{"formula": "P-6m2 MoC(10-11) on P4/nmm SnO(001)", "xc": "r2SCAN+rVV10", "remark": "this method failed a lab check: work of separation", "work of separation (WoS) [J/m^2]": 1.32}
{"formula": "LaPd3(100) [Pm-3m] on a Gd2BiO2(001) [I4/mmm] substrate", "xc": "r2SCAN+rVV10", "work of separation (WoS) [J/m^2]": 2.96, "shortest film–substrate distance [Å]": 2.68, "contact potential difference (CPD) [eV]": 0.854}
{"formula": "Sb2S3(101) [Pnma] on a CuGaSe2(110) [I-42d] substrate, lattice match 2", "xc": "r2SCAN+rVV10", "work of separation (WoS) [J/m^2]": 0.288, "shortest film–substrate distance [Å]": 2.27, "dipole-induced potential shift at the interface [eV]": -0.255}
{"formula": "Xe(100) [Fm-3m] on a K2PtCl6(100) [Fm-3m] substrate", "xc": "r2SCAN+rVV10", "work of separation (WoS) [J/m^2]": 0.0712, "shortest film–substrate distance [Å]": 3.98, "dipole-induced potential shift at the interface [eV]": -0.0405}
{"formula": "Cs2S3(110) [Cmc2_1] on a Ge(111) [Fd-3m] substrate", "xc": "r2SCAN+rVV10", "work of separation (WoS) [J/m^2]": 0.634, "shortest film–substrate distance [Å]": 2.38, "dipole-induced potential shift at the interface [eV]": -2.07}
{"formula": "PaN(100) [Fm-3m] on an InTe(100) [Fm-3m] substrate", "xc": "r2SCAN+rVV10", "work of separation (WoS) [J/m^2]": 1.76, "shortest film–substrate distance [Å]": 3.08, "contact potential difference (CPD) [eV]": -1.70}
{"formula": "V(110)/SrO(001) stack", "xc": "r2SCAN+rVV10", "remark": "this method failed a lab check: a work of adhesion's change between two substrates", "interfacial cleavage energy [J/m^2]": 1.16, "work of adhesion (capped at twice the metal surface energy) [J/m^2]": 1.16, "equilibrium wetting angle θeq [°]": 127}
{"formula": "Xe(100) [Fm-3m] on an AcOBr(001) [P4/nmm] substrate", "xc": "r2SCAN+rVV10", "work of separation (WoS) [J/m^2]": 0.220, "shortest film–substrate distance [Å]": 4.09, "dipole-induced potential shift at the interface [eV]": -0.484}
{"formula": "Au(111)/KTaO3(110) stack", "xc": "r2SCAN+rVV10", "remark": "this method failed a lab check: a work of adhesion's change between two substrates", "interfacial cleavage energy [J/m^2]": 0.540, "work of adhesion (capped at twice the metal surface energy) [J/m^2]": 0.544, "equilibrium wetting angle θeq [°]": 124}
{"formula": "GaAs(110) [F-43m] on a LaScO3(100) [Pnma] substrate", "xc": "r2SCAN+rVV10", "work of separation (WoS) [J/m^2]": 1.35, "shortest film–substrate distance [Å]": 1.94, "dipole-induced potential shift at the interface [eV]": 1.41}
{"formula": "Ba3P4(110) [Fdd2] on a Ga2O3(100) [C2/m] substrate", "xc": "r2SCAN+rVV10", "work of separation (WoS) [J/m^2]": 0.712, "shortest film–substrate distance [Å]": 2.36, "dipole-induced potential shift at the interface [eV]": -0.966}
{"formula": "In(101) [I4/mmm] on a CuSe2(010) [Pnnm] substrate, lattice match 2", "xc": "r2SCAN+rVV10", "work of separation (WoS) [J/m^2]": 1.19, "shortest film–substrate distance [Å]": 2.55, "contact potential difference (CPD) [eV]": -1.20}
{"formula": "NdS2(100) [P2_1/c] on a CaS(100) [Fm-3m] substrate", "xc": "r2SCAN+rVV10", "work of separation (WoS) [J/m^2]": 1.20, "shortest film–substrate distance [Å]": 2.70, "dipole-induced potential shift at the interface [eV]": 1.43}
{"formula": "Bi(01-12) [R-3m] on an AgI(110) [F-43m] substrate, lattice match 3", "xc": "r2SCAN+rVV10", "remark": "this method failed a lab check: work of separation", "work of separation (WoS) [J/m^2]": 0.234}
{"formula": "NdAlO3(11-20) [R-3c] on a ZnTe(110) [F-43m] substrate", "xc": "r2SCAN+rVV10", "work of separation (WoS) [J/m^2]": 0.707, "shortest film–substrate distance [Å]": 1.98, "dipole-induced potential shift at the interface [eV]": -0.571}
{"formula": "Fm-3m NbN(100) on P63mc ZnO(10-10)", "xc": "r2SCAN+rVV10", "remark": "this method failed a lab check: work of separation", "work of separation (WoS) [J/m^2]": 1.57}